With r²SCAN with HSE06 band edges, we obtain for In on Zn's site in Rb2ZnH4 (Pnma) a charge-state transition level (+/0) referenced to the VBM of 3.80 eV, a charge-state transition level (+/0) under the CBM of 1.39 eV, a charge-state transition level (0/−) referenced to the VBM of 3.88 eV and a charge-state transition level (0/−) under the CBM of 1.31 eV.
Calculations on O on Se's site in Hg2P2Se6 (C2/c) (site 8f at 0.21 0.11 0.16) with DFT-HSE06 (remark: further charges may be stable) yield a charge-state transition level (2+/0) referenced to the VBM of 0.05 eV and a charge-state transition level (2+/0) under the CBM of 1.84 eV.
Calculations on N on Ge's site in Y4GeTe4 (C2/m) with DFT-HSE06 yield a charge-state transition level (+/0) referenced to the VBM of 0.17 eV and a charge-state transition level (+/0) under the CBM of 0.00 eV.
With DD-RSH-CAM, we obtain for an O vacancy defect in triclinic SrZnSn(PO4)2 (P-1) (on the 2i (0.17, 0.49, 0.39) site) (remark: further charges may be stable) a charge-state transition level (2+/0) referenced to the VBM of 3.04 eV and a charge-state transition level (2+/0) under the CBM of 2.88 eV.